When In at the Hf position (In<sub>Hf</sub>) in monoclinic hafnia [P2<sub>1</sub>/c] (net spin moment: 2 μB for charge +1, 1 μB for charge 0) is calculated with DD-r2SCAN (remark: the same atoms are lower as another defect; from an extrapolated curve; such values missed their lab check), the ΔE<sub>rel</sub> at q = +1, initial geometry q = 0 is 1.11 eV and the Huang–Rhys factor for lattice relaxation after the charge-state change 0 → +1, evaluated in charge state +1 is 35.
When the H interstitial (H<sub>i</sub>) in 4H-silicon carbide (net spin moment: 0 μB for charge +1, 1 μB for charge 0) is calculated with DD-r2SCAN (remark: one charge is never the lowest (negative U); such values missed their lab check), the ΔE<sub>rel</sub> at q = +1, initial geometry q = 0 is 2.64 eV.
When the N interstitial (N<sub>i</sub>) in low quartz (silica) (total magnetization (μB): 0 for q = -1, 1 for q = -2, metastable minimum for q = -1) is calculated with HISS (remark: a lower electronic state was found; one charge is never the lowest (negative U); from an extrapolated curve; such values missed their lab check), the ΔE<sub>rel</sub> at q = -2, initial geometry q = -1 is 5.96 eV.
When the C interstitial (C<sub>i</sub>) in α-aluminum oxide (total magnetization (μB): 0 for q = +2, 1 for q = +1, metastable minimum for q = +2) is calculated with r2SCAN (remark: the same atoms are lower as another defect; one charge is never the lowest (negative U); from an extrapolated curve; such values missed their lab check), the ΔE<sub>rel</sub> at q = +1, initial geometry q = +2 is 4.82 eV and the Huang–Rhys factor for lattice relaxation after the charge-state change +2 → +1, evaluated in charge state +1 is 81.
When the C-As pair (C<sub>Si</sub>–As<sub>Si</sub>) in silicon-I (net spin moment: 0 μB for charge +1, 1 μB for charge 0) is calculated with HISS (remark: the pair isn't bound at some charges; from an extrapolated curve; such values missed their lab check), the ΔE<sub>rel</sub> at q = 0, initial geometry q = +1 is 0.68 eV and the Huang–Rhys factor for lattice relaxation after the charge-state change +1 → 0, evaluated in charge state 0 is 30.
When a substitutional N dopant (N<sub>Ge</sub>) in diamond-cubic germanium (net spin moment: 0 μB for charge +1, 1 μB for charge 0) is calculated with HISS (remark: such values missed their lab check), the ΔE<sub>rel</sub> at q = +1, initial geometry q = 0 is 0.03 eV, the Huang–Rhys factor for lattice relaxation after the charge-state change 0 → +1, evaluated in charge state +1 is 1.7, the effective phonon frequency ħΩ for charge state +1 in the +1/0 configuration coordinate diagram is 20 meV, the ΔE<sub>rel</sub> at q = 0, initial geometry q = +1 is 0.03 eV, the Huang–Rhys factor for lattice relaxation after the charge-state change +1 → 0, evaluated in charge state 0 is 1.6 and the effective phonon frequency ħΩ for charge state 0 in the +1/0 configuration coordinate diagram is 20 meV.
When the Ir interstitial (Ir<sub>i</sub>) in β-silicon nitride [P6<sub>3</sub>/m] (net spin moment: 2 μB for charge +1, 1 μB for charge 0) is calculated with r2SCAN (remark: such values missed their lab check), the ΔE<sub>rel</sub> at q = +1, initial geometry q = 0 is 1.53 eV, the Huang–Rhys factor for lattice relaxation after the charge-state change 0 → +1, evaluated in charge state +1 is 97, the effective phonon frequency ħΩ for charge state +1 in the +1/0 configuration coordinate diagram is 14 meV, the ΔE<sub>rel</sub> at q = 0, initial geometry q = +1 is 1.12 eV, the Huang–Rhys factor for lattice relaxation after the charge-state change +1 → 0, evaluated in charge state 0 is 63 and the effective phonon frequency ħΩ for charge state 0 in the +1/0 configuration coordinate diagram is 15 meV.
When Na at the Ga position (Na<sub>Ga</sub>) in hexagonal gallium nitride (net spin moment: 3 μB for charge +1, 2 μB for charge 0) is calculated with HISS (remark: the spin is unsure; such values missed their lab check), the ΔE<sub>rel</sub> at q = +1, initial geometry q = 0 is 0.67 eV, the Huang–Rhys factor for lattice relaxation after the charge-state change 0 → +1, evaluated in charge state +1 is 17, the effective phonon frequency ħΩ for charge state +1 in the +1/0 configuration coordinate diagram is 35 meV, the ΔE<sub>rel</sub> at q = 0, initial geometry q = +1 is 0.72 eV, the Huang–Rhys factor for lattice relaxation after the charge-state change +1 → 0, evaluated in charge state 0 is 17 and the effective phonon frequency ħΩ for charge state 0 in the +1/0 configuration coordinate diagram is 38 meV.
We ran HSE06 on interstitial Ti in As2Se3 [C2/m] (remark: a lower state may be missing; the guest may have taken a host atom's site; unreliable, as a larger cell changes the relaxation energy greatly; this method missed its lab check on levels) and found that its lattice reorganization energy λ (h⁺ capture, initial q = +2) is 0.66 eV and its average phonon energy ⟨ħω⟩ for hole trapping at a defect of charge +2 is 17 meV.
We ran DD-r2SCAN on W at the Ga position (W<sub>Ga</sub>) in beta-gallium(III) oxide [C2/m] (6-fold O-coordinated Ga site, mean distance 2.00 Å, total magnetic moment 2 μB for q = +1 and 3 μB for q = 0) (remark: such values missed their lab check) and found that its ΔE<sub>rel</sub> at q = +1, initial geometry q = 0 is 1.05 eV, its Huang–Rhys factor for lattice relaxation after the charge-state change 0 → +1, evaluated in charge state +1 is 17, its effective phonon frequency ħΩ for charge state +1 in the +1/0 configuration coordinate diagram is 55 meV, its ΔE<sub>rel</sub> at q = 0, initial geometry q = +1 is 1.04 eV, its Huang–Rhys factor for lattice relaxation after the charge-state change +1 → 0, evaluated in charge state 0 is 18 and its effective phonon frequency ħΩ for charge state 0 in the +1/0 configuration coordinate diagram is 52 meV.
When S at the O position (S<sub>O</sub>) in IGZO [P2/m] (cation-ordered structure, O site coordinated by 2 Ga + 2 Zn, average distance 2.03 Å, total magnetic moment 1 μB for q = +1 and 0 μB for q = 0, metastable configuration for q = 0) is calculated with r2SCAN (remark: one charge is never the lowest (negative U); from an extrapolated curve; such values missed their lab check), the ΔE<sub>rel</sub> at q = +1, initial geometry q = 0 is 0.47 eV and the Huang–Rhys factor for lattice relaxation after the charge-state change 0 → +1, evaluated in charge state +1 is 12.
We ran r2SCAN on vanadium at the In position in bixbyite indium(III) oxide [Ia-3] (6-fold O-coordinated In site, mean distance 2.19 Å, total magnetic moment 0 μB for q = +2 and 1 μB for q = +1) (remark: from an extrapolated curve; such values missed their lab check) and found that its ΔE<sub>rel</sub> at q = +1, initial geometry q = +2 is 0.85 eV and its Huang–Rhys factor for lattice relaxation after the charge-state change +2 → +1, evaluated in charge state +1 is 21.
We ran HISS on Li at the Zr position (Li<sub>Zr</sub>) in m-zirconium dioxide (net spin moment: 1 μB for charge -2, 0 μB for charge -3) (remark: one charge is never the lowest (negative U); such values missed their lab check) and found that its ΔE<sub>rel</sub> at q = -2, initial geometry q = -3 is 1.60 eV, its Huang–Rhys factor for lattice relaxation after the charge-state change -3 → -2, evaluated in charge state -2 is 35, its effective phonon frequency ħΩ for charge state -2 in the -2/-3 configuration coordinate diagram is 42 meV, its ΔE<sub>rel</sub> at q = -3, initial geometry q = -2 is 1.68 eV, its Huang–Rhys factor for lattice relaxation after the charge-state change -2 → -3, evaluated in charge state -3 is 33 and its effective phonon frequency ħΩ for charge state -3 in the -2/-3 configuration coordinate diagram is 47 meV.
We ran HSE06 on the vacancy-C pair (Vac<sub>Si</sub>–C<sub>Si</sub>) in zinc-blende SiGe (chemically ordered alloy, total spin moment of 0 μ_B in the 0 charge state and 1 μ_B in the -1 charge state) (remark: the same atoms are lower as another defect; the spin is unsure; such values missed their lab check) and found that its ΔE<sub>rel</sub> at q = 0, initial geometry q = -1 is 0.19 eV, its Huang–Rhys factor for lattice relaxation after the charge-state change -1 → 0, evaluated in charge state 0 is 18, its effective phonon frequency ħΩ for charge state 0 in the 0/-1 configuration coordinate diagram is 11 meV, its ΔE<sub>rel</sub> at q = -1, initial geometry q = 0 is 0.13 eV, its Huang–Rhys factor for lattice relaxation after the charge-state change 0 → -1, evaluated in charge state -1 is 19 and its effective phonon frequency ħΩ for charge state -1 in the 0/-1 configuration coordinate diagram is 7 meV.